formula & symmetry & case & method & remark & result \\
\hline
YRu$_{2}$Si$_{2}$ & I4/mmm & r2SCAN structure & HSE06 + Boltzmann transport with a constant relaxation time & the same calculation in r2SCAN missed its lab check on Hall coefficients for a constant mean free path & ordinary R$_{H}$ at 295 K (H ∥ a, low-field limit, negative if electron-like) 2.59 ×10⁻¹⁰ m³/C; low-field ordinary Hall coefficient R$_{H}$ at 295 K for B ∥ c 0.189 ×10⁻¹⁰ m³/C; orientation-averaged normal Hall coefficient at 295 K (low field, negative for n-type conduction) 1.79 ×10⁻¹⁰ m³/C \\
SrGaSn & P63/mmc & r2SCAN structure & r²SCAN + spin-orbit coupling + Boltzmann transport with a constant mean free path & the same calculation in r2SCAN missed its lab check; so anisotropic that a polycrystal's value can lie far from the mean & apparent Hall density at T = 295 K based on the magnitude of the average R$_{H}$ 0.333 ×10²² cm⁻³; μ$_{Hall}$/ℓ (T = 295 K, MFP ℓ in nm) 2.73 cm2/V·s \\
a-In–Ga–Zn–O with cation ratio In:Ga:Zn = 1:4:1 & - & O atom (neighbours Ga at 1.83 Å (which has 4 O), Ga at 1.83 Å (4 O), Zn at 1.90 Å (4 O)), defect-free, quenched sample 1 & r²SCAN ΔSCF & not checked against measurements; a learned potential made the glass & XPS chemical shift ΔE$_{b}$ of the O 1s level relative to its mean in the defect-free film 0.42 eV \\
Si(111), with one H on each top Si atom & - & ordered monolayer of the alkene C14H28 (Si-H* + R-CH=CH2 → Si-CH2CH2R*, R = dodecyl), 3.91 molecules per nm², 2 per cell & rev-vdW-DF2 & - & n(gauche) for the tail bonds 0 per cell; mean number of surface anchoring bonds 1 per molecule; mean molecule–substrate carbon–silicon bond distance 1.92 angstrom \\
fluorinated β-Ga2O3(010), with 11.6 F per nm² & - & reaction Ga* + 3 F* + 3 Zn(C2H5)2(g) → Ga vacancy + Ga(C2H5)3(g) + 3 ZnF(C2H5)(g) at a top Ga atom (originally bonded to 3 F and 2 O), 1.37 nm² cell & HSE06-D3(BJ)//r²SCAN+rVV10 & r2SCAN+rVV10 missed its lab check on which materials etch; the surface is metastable, as it has a lower form & overall energy of reaction per atom etched 3.59 eV \\
one Ag atom on free-standing monolayer 1T-HfS2 with two S vacancies, one in each face and as close as they can be & - & - & rev-vdW-DF2 on r²SCAN+rVV10 geometries & not checked against measurements & energy barrier for passing through the monolayer from the landing site 1.52 eV \\
amorphous InGaZnO4 of low density (5.53 g/cm³) & - & O atom (bonded to 2 In and 1 Ga at 1.84 to 2.13 Å), defect-free, quenched sample 4 & r2SCAN & such values missed their lab check; a learned potential made the glass & ¹⁷O quadrupolar coupling constant C_Q 4.55 MHz; asymmetry parameter of the nuclear quadrupole interaction 0.38 \\
AlSb & F$\bar{4}$3m & negative Frank partial dislocation, Burgers vector 1/3⟨111⟩, line along ⟨110⟩, fault plane (111), lowest core structure found, dipole array with cores 18 Å apart & r2SCAN & not checked against measurements & lower end of the bond-angle range at the Sb core 70 deg; maximum bond angle at the Sb core 151 deg; lowest Voronoi volume change per atom with respect to the bulk, Sb core -5.5 %; max. ΔV/V$_{bulk}$ of the atomic Voronoi cells at the Sb core 17.0 % \\
PSG with a cation fraction P/(P + Si) of 1/9 (model Si$_{32}$P$_{4}$O$_{74}$) & - & reaction P=O + NH3 → P(NH2)-OH of one molecule with one P=O bond, at one 1.46 Å bond picked as typical, with the attacked P bonded to O at 1.46, O at 1.55, O at 1.57 and O at 1.57 Å, and the double bond's O to 1 P & PBE0-D3(BJ) on r²SCAN+rVV10 geometries & the same calculation in r2SCAN+rVV10 missed its lab check on reaction energies; the glass is a bond-switching model & Δ$_{r}$E relative to the infinitely separated molecule and glass, negative if exoergic 0.52 eV \\
model native oxide of Cu: Cu$_{2}$O(100), bridging OH coverage 5.6 per nm² & - & reaction Ru(C6H6)(chd) → Ru(C6H6)* + chd (Ru(C6H6)(chd) = (benzene)(1,3-cyclohexadiene)ruthenium), 1.43 nm² cell, gas at 10 Pa & transition-state theory on r²SCAN+rVV10 & this method missed its lab check on sticking probabilities; a lower path may exist; from a constrained structure, not a true saddle; with estimated vibrations & log10(net TOF / s⁻¹) at 150 °C, without competing reactions -24.0; log10(net TOF / s⁻¹) at 250 °C, without competing reactions -19.8; log10(net TOF / s⁻¹) at 350 °C, without competing reactions -17.0; log10(net TOF / s⁻¹) at 450 °C, without competing reactions -14.9 \\
polar Pca2₁ ZrO$_{2}$ with cation-site fractions of 3.12% Ca and 3.12% Mo & - & stress-free, one quasi-random Zr30CaMoO64 cell, uniform polarization reversal with the polar and spacer layers swapping roles & HSE06 on r²SCAN+rVV10 geometries & - & calculated bandgap (at the transition state) 3.4 eV \\
RuO$_{3}$* dissociation to RuO$_{2}$* + O* on N/Ru(0001) with 5.9 N atoms/nm² & - & 1.02 nm² cell & optB88-vdW//rev-vdW-DF2 & the same calculation in rev-vdW-DF2 missed its lab check on clean surfaces' barriers & forward barrier E$_{a}$,fwd, referenced to the adsorbed reactant 0.19 eV; reverse reaction barrier with respect to separately adsorbed products 0.56 eV; E$_{TS}$(covered) − E$_{TS}$(clean), both relative to the gas phase 1.22 eV \\
adsorbed Al(N(CH$_{3}$)$_{2}$)Cl on CoAl(110) with mixed Al/Co termination & - & - & RPBE//rev-vdW-DF2 & the same calculation in rev-vdW-DF2 missed its lab check & formation energy (reference states: Al(s), CH$_{4}$(g), NH$_{3}$(g), HCl(g), H$_{2}$(g)) -0.16 eV \\
gas-phase reaction cod → cyclo[CH2CHCHCH2CHCHCHCH] + H2 & - & cod: 1,5-cyclooctadiene & rev-vdW-DF2//PBE0-D3(BJ) & not checked against measurements & Δ$_{r}$H(298 K) 92.9 kJ mol⁻¹ \\
one Y adatom on unsupported graphene with a four-atom hole (a C and its three first neighbours) whose 6 dangling bonds are each passivated by one H & - & where it lands, in a periodic sheet of 74 atoms & r²SCAN+rVV10 & - & electron work function at the surface on the atom's side 3.94 eV \\
Ti–Cs pair (neutral atoms, isolated) & - & lowest electronic state found, classical scattering by the repulsive part of the potential, Cs striking Ti at rest, by laboratory energy & scalar-relativistic r²SCAN & not checked against measurements & nuclear stopping cross section at 378 eV 718 eV Å²; nuclear stopping cross section at 1133 eV 1300 eV Å²; nuclear stopping cross section at 3777 eV 2200 eV Å²; nuclear stopping cross section at 11330 eV 3370 eV Å² \\
pre-reaction complex of the gas-phase oxidative addition Ni(CO)$_{3}$ + NH$_{3}$ → NiH(NH$_{2}$)(CO)$_{3}$ & - & singlet & PBE0-D3(BJ)//ωB97X-D3(BJ) & not checked against measurements & H$_{rel}$ (298 K, separated reactants as zero) -58.2 kJ mol⁻¹ \\
wurtzite GaN alloyed with Ca and Si at 16.7% and 16.7% of the cation sites, respectively & - & (0001) film at -2% biaxial strain, one quasi-random Ga32Ca8Si8N48 cell & r²SCAN+rVV10 & - & effective coordination number around Ga 3.8; mean bond distance of Ga to its bonded neighbours 1.930 angstrom; effective coordination number around Ca 4.0; mean bond distance of Ca to its bonded neighbours 2.238 angstrom; effective coordination number around Si 3.8; mean bond distance of Si to its bonded neighbours 1.762 angstrom \\
Al & Fm$\bar{3}$m & free-standing (111) slab, 0.69 nm thick,, 3 atomic layers, with 7.3 N atoms/nm² adsorbed in an ordered layer on the top face, 300 K, current along [10-1] & PBEsol on rescaled r²SCAN geometries & not checked against measurements & ballistic-limit G/W (chemical potential shift Δμ = -0.2 eV) 7.58 G₀/nm; ballistic-limit G/W (chemical potential shift Δμ = -0.1 eV) 7.65 G₀/nm; ballistic-limit G/W (chemical potential shift Δμ = +0.1 eV) 6.93 G₀/nm; ballistic-limit G/W (chemical potential shift Δμ = +0.2 eV) 7.36 G₀/nm \\
gas-phase dissociation GaMe(OAc) → Ga(OAc) + CH3 & - & - & CCSD(T)//ωB97X-D3(BJ) & not checked against measurements & BDE(0 K) 1.05 eV \\
Hf adatom on the Hf/Si-terminated (001) surface of C49 HfSi$_{2}$ & - & ideal cut & r2SCAN & not checked against measurements; its lowest form is Hf on Si's site plus Si adatom; a lower path may exist; uses lower magnetic states in which it wasn't relaxed; this ideal face wouldn't be stable in equilibrium & harmonic TST attempt frequency for the [100] hop 4.3 THz; absolute value of the imaginary vibrational frequency at the transition state, along [100] 2.0 THz \\
Ca adatom on suspended graphene with a 5-7 tilt grain boundary (misorientation angle 21.8°) & - & - & rev-vdW-DF2 on r²SCAN+rVV10 geometries & the same calculation in r2SCAN+rVV10 missed its lab check & binding energy at the global-minimum site with respect to the free atom, positive if bound 1.69 eV; saddle-point energy for passing through, measured from the free-atom limit 7.62 eV; lowest-energy-site energy with respect to an adatom on the pristine monolayer -0.77 eV; transition-state energy of through-layer migration, adatom on the pristine layer as reference 8.54 eV \\
the gas-phase dissociative ionization e⁻ + FeI(CO)4 → FeI(CO)3⁺ + CO + 2 e⁻ & - & - & r²SCAN-D4//ωB97X-D3(BJ) & not checked against measurements; a ground state's spin is unsure & thermochemical threshold E$_{th}$(0 K) 9.96 eV \\
dissociation of adsorbed TiF$_{3}$ into adsorbed TiF$_{2}$ and an adsorbed F atom on Al-terminated γ-TiAl(110) & - & - & rev-vdW-DF2 & this method puts whole depositions too far uphill & reaction energy for separately adsorbed reactants and products 0.47 eV \\